Computed values

Within Boltzmann equation in r²SCAN+rVV10, Al1 Cu1 Ge2 P4 (I-4) (temperature: 300) is found to have a mean lattice thermal conductivity in r2SCAN with dispersion forces at 300 K of 40.1 W/(m K), a lattice thermal conductivity in its worst direction at 300 K by the Boltzmann equation in r2SCAN of 38.46 W/(m K), a ratio of the best direction's lattice thermal conductivity to the worst's at 300 K by the Boltzmann equation in r2SCAN of 1.06, a mean width of the phonons, as a share of their frequency, at 300 K by the Boltzmann equation in r2SCAN of 0.68 % and a share of the lattice thermal conductivity that is tunnelling between modes at 300 K by the Boltzmann equation in r2SCAN of 0.24 %. Li1 Mg1 S3 Tm1 (Imm2) (temperature: 300) was studied in Boltzmann equation in r²SCAN+rVV10, where its mean lattice thermal conductivity in r2SCAN with dispersion forces at 300 K equals 3.8 W/(m K), its lattice thermal conductivity in its worst direction at 300 K by the Boltzmann equation in r2SCAN equals 2.13 W/(m K), its ratio of the best direction's lattice thermal conductivity to the worst's at 300 K by the Boltzmann equation in r2SCAN equals 2.19, its mean width of the phonons, as a share of their frequency, at 300 K by the Boltzmann equation in r2SCAN equals 4.33 % and its share of the lattice thermal conductivity that is tunnelling between modes at 300 K by the Boltzmann equation in r2SCAN equals 6.32 %. Al2 Be1 Se4 (I-4) (temperature: 300) was studied in Boltzmann equation in r²SCAN+rVV10, where its mean lattice thermal conductivity in r2SCAN with dispersion forces at 300 K equals 15.9 W/(m K), its lattice thermal conductivity in its worst direction at 300 K by the Boltzmann equation in r2SCAN equals 15.30 W/(m K), its ratio of the best direction's lattice thermal conductivity to the worst's at 300 K by the Boltzmann equation in r2SCAN equals 1.11, its mean width of the phonons, as a share of their frequency, at 300 K by the Boltzmann equation in r2SCAN equals 0.51 % and its share of the lattice thermal conductivity that is tunnelling between modes at 300 K by the Boltzmann equation in r2SCAN equals 0.37 %. Cs1 Sb1 Te4 (P2$_{1}$/c) (temperature: 300) was studied in Boltzmann equation in r²SCAN+rVV10, where its mean lattice thermal conductivity in r2SCAN with dispersion forces at 300 K equals 0.43 W/(m K), its lattice thermal conductivity in its worst direction at 300 K by the Boltzmann equation in r2SCAN equals 0.24 W/(m K), its ratio of the best direction's lattice thermal conductivity to the worst's at 300 K by the Boltzmann equation in r2SCAN equals 2.57, its mean width of the phonons, as a share of their frequency, at 300 K by the Boltzmann equation in r2SCAN equals 4.70 % and its share of the lattice thermal conductivity that is tunnelling between modes at 300 K by the Boltzmann equation in r2SCAN equals 29.98 %. Cu2 Ge5 P8 Zn1 (P-4) (temperature: 300) was studied in Boltzmann equation in r²SCAN+rVV10, where its mean lattice thermal conductivity in r2SCAN with dispersion forces at 300 K equals 40.5 W/(m K), its lattice thermal conductivity in its worst direction at 300 K by the Boltzmann equation in r2SCAN equals 38.15 W/(m K), its ratio of the best direction's lattice thermal conductivity to the worst's at 300 K by the Boltzmann equation in r2SCAN equals 1.09 and its mean width of the phonons, as a share of their frequency, at 300 K by the Boltzmann equation in r2SCAN equals 0.59 %. Within Boltzmann equation in r²SCAN+rVV10, ZnGa4P4S (R3m) (temperature: 300) is found to have a mean lattice thermal conductivity in r2SCAN with dispersion forces at 300 K of 37.8 W/(m K), a lattice thermal conductivity in its worst direction at 300 K by the Boltzmann equation in r2SCAN of 34.27 W/(m K), a ratio of the best direction's lattice thermal conductivity to the worst's at 300 K by the Boltzmann equation in r2SCAN of 1.16, a mean width of the phonons, as a share of their frequency, at 300 K by the Boltzmann equation in r2SCAN of 0.78 % and a share of the lattice thermal conductivity that is tunnelling between modes at 300 K by the Boltzmann equation in r2SCAN of 0.41 %. Within Boltzmann equation in r²SCAN+rVV10, As1 Ga1 S1 Zn1 (R3m) (temperature: 300) is found to have a mean lattice thermal conductivity in r2SCAN with dispersion forces at 300 K of 22.0 W/(m K), a lattice thermal conductivity in its worst direction at 300 K by the Boltzmann equation in r2SCAN of 21.63 W/(m K), a ratio of the best direction's lattice thermal conductivity to the worst's at 300 K by the Boltzmann equation in r2SCAN of 1.02, a mean width of the phonons, as a share of their frequency, at 300 K by the Boltzmann equation in r2SCAN of 1.41 % and a share of the lattice thermal conductivity that is tunnelling between modes at 300 K by the Boltzmann equation in r2SCAN of 0.52 %. Within Boltzmann equation in r²SCAN+rVV10, chalcopyrite BeGeAs$_{2}$ (temperature: 300) is found to have a mean lattice thermal conductivity in r2SCAN with dispersion forces at 300 K of 47.0 W/(m K), a lattice thermal conductivity in its worst direction at 300 K by the Boltzmann equation in r2SCAN of 45.99 W/(m K), a ratio of the best direction's lattice thermal conductivity to the worst's at 300 K by the Boltzmann equation in r2SCAN of 1.03, a mean width of the phonons, as a share of their frequency, at 300 K by the Boltzmann equation in r2SCAN of 0.20 % and a share of the lattice thermal conductivity that is tunnelling between modes at 300 K by the Boltzmann equation in r2SCAN of 0.00 %. CuBe2BS4 (I-42m) (temperature: 300) was studied in Boltzmann equation in r²SCAN+rVV10, where its mean lattice thermal conductivity in r2SCAN with dispersion forces at 300 K equals 23.6 W/(m K), its lattice thermal conductivity in its worst direction at 300 K by the Boltzmann equation in r2SCAN equals 23.05 W/(m K), its ratio of the best direction's lattice thermal conductivity to the worst's at 300 K by the Boltzmann equation in r2SCAN equals 1.07, its mean width of the phonons, as a share of their frequency, at 300 K by the Boltzmann equation in r2SCAN equals 0.78 % and its share of the lattice thermal conductivity that is tunnelling between modes at 300 K by the Boltzmann equation in r2SCAN equals 0.76 %. Mn3 S4 V1 (Pm-3m) (temperature: 300) was studied in Boltzmann equation in r²SCAN+rVV10 (remark: without scattering by spins), where its mean lattice thermal conductivity in r2SCAN with dispersion forces at 300 K equals 9.4 W/(m K), its lattice thermal conductivity in its worst direction at 300 K by the Boltzmann equation in r2SCAN equals 9.39 W/(m K) and its ratio of the best direction's lattice thermal conductivity to the worst's at 300 K by the Boltzmann equation in r2SCAN equals 1.00. cubic BP (temperature: 300) was studied in Boltzmann equation in r²SCAN+rVV10, where its mean lattice thermal conductivity in r2SCAN with dispersion forces at 300 K equals 481.6 W/(m K), its lattice thermal conductivity in its worst direction at 300 K by the Boltzmann equation in r2SCAN equals 481.61 W/(m K), its ratio of the best direction's lattice thermal conductivity to the worst's at 300 K by the Boltzmann equation in r2SCAN equals 1.00, its mean width of the phonons, as a share of their frequency, at 300 K by the Boltzmann equation in r2SCAN equals 0.10 % and its share of the lattice thermal conductivity that is tunnelling between modes at 300 K by the Boltzmann equation in r2SCAN equals 0.00 %. In the lab, it shows a thermal conductivity of 4.6 W/(cm K) (zincblende). Co1 Fe1 Sb1 Sn1 Ta2 (R3m) (temperature: 300) was studied in Boltzmann equation in r²SCAN+rVV10, where its mean lattice thermal conductivity in r2SCAN with dispersion forces at 300 K equals 24.7 W/(m K), its lattice thermal conductivity in its worst direction at 300 K by the Boltzmann equation in r2SCAN equals 24.71 W/(m K), its ratio of the best direction's lattice thermal conductivity to the worst's at 300 K by the Boltzmann equation in r2SCAN equals 1.00, its mean width of the phonons, as a share of their frequency, at 300 K by the Boltzmann equation in r2SCAN equals 0.43 % and its share of the lattice thermal conductivity that is tunnelling between modes at 300 K by the Boltzmann equation in r2SCAN equals 0.50 %. Within Boltzmann equation in r²SCAN+rVV10, Cs1 In3 Sb2 Te2 (I-4m2) (temperature: 300) is found to have a mean lattice thermal conductivity in r2SCAN with dispersion forces at 300 K of 1.65 W/(m K), a lattice thermal conductivity in its worst direction at 300 K by the Boltzmann equation in r2SCAN of 0.76 W/(m K), a ratio of the best direction's lattice thermal conductivity to the worst's at 300 K by the Boltzmann equation in r2SCAN of 2.76, a mean width of the phonons, as a share of their frequency, at 300 K by the Boltzmann equation in r2SCAN of 1.60 % and a share of the lattice thermal conductivity that is tunnelling between modes at 300 K by the Boltzmann equation in r2SCAN of 5.00 %. Ga2 In1 P3 (Cmc2$_{1}$) (temperature: 300) was studied in Boltzmann equation in r²SCAN+rVV10, where its mean lattice thermal conductivity in r2SCAN with dispersion forces at 300 K equals 47.0 W/(m K), its lattice thermal conductivity in its worst direction at 300 K by the Boltzmann equation in r2SCAN equals 46.49 W/(m K), its ratio of the best direction's lattice thermal conductivity to the worst's at 300 K by the Boltzmann equation in r2SCAN equals 1.03, its mean width of the phonons, as a share of their frequency, at 300 K by the Boltzmann equation in r2SCAN equals 0.33 % and its share of the lattice thermal conductivity that is tunnelling between modes at 300 K by the Boltzmann equation in r2SCAN equals 0.17 %. zincblende SiC (temperature: 300) was studied in Boltzmann equation in r²SCAN+rVV10, where its mean lattice thermal conductivity in r2SCAN with dispersion forces at 300 K equals 501.0 W/(m K), its lattice thermal conductivity in its worst direction at 300 K by the Boltzmann equation in r2SCAN equals 501.21 W/(m K), its ratio of the best direction's lattice thermal conductivity to the worst's at 300 K by the Boltzmann equation in r2SCAN equals 1.00, its mean width of the phonons, as a share of their frequency, at 300 K by the Boltzmann equation in r2SCAN equals 0.13 % and its share of the lattice thermal conductivity that is tunnelling between modes at 300 K by the Boltzmann equation in r2SCAN equals 0.66 %. Experiment gives it a thermal conductivity of 5 W/(cm K) (3C, 298 K). CuAu-type InGaAs$_{2}$ (temperature: 300) was studied in Boltzmann equation in r²SCAN+rVV10, where its mean lattice thermal conductivity in r2SCAN with dispersion forces at 300 K equals 20.5 W/(m K), its lattice thermal conductivity in its worst direction at 300 K by the Boltzmann equation in r2SCAN equals 18.69 W/(m K), its ratio of the best direction's lattice thermal conductivity to the worst's at 300 K by the Boltzmann equation in r2SCAN equals 1.15, its mean width of the phonons, as a share of their frequency, at 300 K by the Boltzmann equation in r2SCAN equals 0.83 % and its share of the lattice thermal conductivity that is tunnelling between modes at 300 K by the Boltzmann equation in r2SCAN equals 0.25 %. Experimentally, In0.5Ga0.5As (alloy, F-43m) has a thermal conductivity of 0.05 W/(cm K) (polycrystal, lattice part, minimum of the alloy series). Within Boltzmann equation in r²SCAN+rVV10, As1 Cd4 I2 P1 (Pc) (temperature: 300) is found to have a mean lattice thermal conductivity in r2SCAN with dispersion forces at 300 K of 0.47 W/(m K), a lattice thermal conductivity in its worst direction at 300 K by the Boltzmann equation in r2SCAN of 0.42 W/(m K), a ratio of the best direction's lattice thermal conductivity to the worst's at 300 K by the Boltzmann equation in r2SCAN of 1.23, a mean width of the phonons, as a share of their frequency, at 300 K by the Boltzmann equation in r2SCAN of 6.80 % and a share of the lattice thermal conductivity that is tunnelling between modes at 300 K by the Boltzmann equation in r2SCAN of 29.00 %. Within Boltzmann equation in r²SCAN+rVV10, In1 P1 S2 Zn2 (Imm2) (temperature: 300) is found to have a mean lattice thermal conductivity in r2SCAN with dispersion forces at 300 K of 21.7 W/(m K), a lattice thermal conductivity in its worst direction at 300 K by the Boltzmann equation in r2SCAN of 20.56 W/(m K), a ratio of the best direction's lattice thermal conductivity to the worst's at 300 K by the Boltzmann equation in r2SCAN of 1.11, a mean width of the phonons, as a share of their frequency, at 300 K by the Boltzmann equation in r2SCAN of 1.60 % and a share of the lattice thermal conductivity that is tunnelling between modes at 300 K by the Boltzmann equation in r2SCAN of 0.00 %. Al4 Ge1 Sb4 Sn1 (R3m) (temperature: 300) was studied in Boltzmann equation in r²SCAN+rVV10, where its mean lattice thermal conductivity in r2SCAN with dispersion forces at 300 K equals 34.1 W/(m K), its lattice thermal conductivity in its worst direction at 300 K by the Boltzmann equation in r2SCAN equals 25.80 W/(m K), its ratio of the best direction's lattice thermal conductivity to the worst's at 300 K by the Boltzmann equation in r2SCAN equals 1.48, its mean width of the phonons, as a share of their frequency, at 300 K by the Boltzmann equation in r2SCAN equals 0.29 % and its share of the lattice thermal conductivity that is tunnelling between modes at 300 K by the Boltzmann equation in r2SCAN equals 0.35 %. CuGaGe2P4 (P-42m) (temperature: 300) was studied in Boltzmann equation in r²SCAN+rVV10, where its mean lattice thermal conductivity in r2SCAN with dispersion forces at 300 K equals 59.9 W/(m K), its lattice thermal conductivity in its worst direction at 300 K by the Boltzmann equation in r2SCAN equals 56.94 W/(m K), its ratio of the best direction's lattice thermal conductivity to the worst's at 300 K by the Boltzmann equation in r2SCAN equals 1.08, its mean width of the phonons, as a share of their frequency, at 300 K by the Boltzmann equation in r2SCAN equals 0.49 % and its share of the lattice thermal conductivity that is tunnelling between modes at 300 K by the Boltzmann equation in r2SCAN equals 0.16 %. Al3 As1 Se3 (R3m) (temperature: 300) was studied in Boltzmann equation in r²SCAN+rVV10, where its mean lattice thermal conductivity in r2SCAN with dispersion forces at 300 K equals 14.9 W/(m K), its lattice thermal conductivity in its worst direction at 300 K by the Boltzmann equation in r2SCAN equals 14.26 W/(m K), its ratio of the best direction's lattice thermal conductivity to the worst's at 300 K by the Boltzmann equation in r2SCAN equals 1.14, its mean width of the phonons, as a share of their frequency, at 300 K by the Boltzmann equation in r2SCAN equals 0.59 % and its share of the lattice thermal conductivity that is tunnelling between modes at 300 K by the Boltzmann equation in r2SCAN equals 0.78 %. Ga1 In1 N2 (I-42d) (temperature: 300) was studied in Boltzmann equation in r²SCAN+rVV10, where its mean lattice thermal conductivity in r2SCAN with dispersion forces at 300 K equals 64.5 W/(m K), its lattice thermal conductivity in its worst direction at 300 K by the Boltzmann equation in r2SCAN equals 61.74 W/(m K), its ratio of the best direction's lattice thermal conductivity to the worst's at 300 K by the Boltzmann equation in r2SCAN equals 1.07, its mean width of the phonons, as a share of their frequency, at 300 K by the Boltzmann equation in r2SCAN equals 0.26 % and its share of the lattice thermal conductivity that is tunnelling between modes at 300 K by the Boltzmann equation in r2SCAN equals 0.48 %. Within Boltzmann equation in r²SCAN+rVV10, Ge6W8Mo3As6Te6Se2S14 (P3) (temperature: 300) is found to have a mean lattice thermal conductivity in r2SCAN with dispersion forces at 300 K of 25.8 W/(m K), a mean width of the phonons, as a share of their frequency, at 300 K by the Boltzmann equation in r2SCAN of 0.31 % and a share of the lattice thermal conductivity that is tunnelling between modes at 300 K by the Boltzmann equation in r2SCAN of 2.00 %. Ga1 Ir1 Se3 (Pnma) (temperature: 300) was studied in Boltzmann equation in r²SCAN+rVV10, where its mean lattice thermal conductivity in r2SCAN with dispersion forces at 300 K equals 13.7 W/(m K), its lattice thermal conductivity in its worst direction at 300 K by the Boltzmann equation in r2SCAN equals 5.46 W/(m K), its ratio of the best direction's lattice thermal conductivity to the worst's at 300 K by the Boltzmann equation in r2SCAN equals 5.50, its mean width of the phonons, as a share of their frequency, at 300 K by the Boltzmann equation in r2SCAN equals 0.47 % and its share of the lattice thermal conductivity that is tunnelling between modes at 300 K by the Boltzmann equation in r2SCAN equals 0.56 %.